First-principles data

Be<sub>2</sub>O<sub>3</sub>Zn (Cc, no. 9), (31-1) surface
functional: r2SCAN
surface energy: 1.32 J/m2

BaGe<sub>2</sub>Mg<sub>2</sub> (I4/mmm, no. 139), (001) surface
functional: r2SCAN
surface energy: 0.72 J/m2

Cu2SnO3 (C2/m), (20-1) surface
functional: r2SCAN
remark: perhaps lowered by a distortion
surface energy: 0.66 J/m2

strontium zinc oxide (Pnma, no. 62), (101) surface
functional: r²SCAN+rVV10
surface energy: 1.11 J/m2

MgI2 (P-3m1), (0001) surface
functional: r²SCAN+rVV10
surface energy: 0.09 J/m2

Lu<sub>3</sub>Zr (I4/mmm, no. 139), (112) surface
functional: PBE
surface energy: 1.18 J/m2

HfSiY (I4/mmm, no. 139), (001) surface
functional: r2SCAN
surface energy: 0.92 J/m2

C<sub>3</sub>Na (P6<sub>3</sub>/mmc, no. 194), (0001) surface
functional: r²SCAN+rVV10
surface energy: 0.36 J/m2

LaRu3B2 (P6/mmm), (11-20) surface
functional: PBE
surface energy: 2.01 J/m2

Li<sub>2</sub>O<sub>4</sub>PbZn (I-4, no. 82), (112) surface
functional: r²SCAN+rVV10
remark: may be polar
surface energy: 1.46 J/m2

CsCl-type MnV, (100) surface
functional: r2SCAN
surface energy: 2.25 J/m2

Hg2Zr5N4 (R-3m), (0001) surface
functional: r2SCAN
surface energy: 0.78 J/m2

BaCsGe<sub>4</sub>Rh<sub>4</sub> (P4/mmm, no. 123), (001) surface, differently terminated
functional: r2SCAN
surface energy: 0.53 J/m2

Cd<sub>3</sub>Cl<sub>8</sub>Na<sub>2</sub> (R-3m, no. 166), (10-11) surface
functional: r²SCAN+rVV10
surface energy: 0.32 J/m2

CaCuN (P4<sub>2</sub>/mmc, no. 131), (001) surface
functional: r2SCAN
remark: may be polar
surface energy: 1.88 J/m2

Ge<sub>2</sub>NiRuY (I-4m2, no. 119), (001) surface, spin-paired calculation
functional: r2SCAN
surface energy: 1.35 J/m2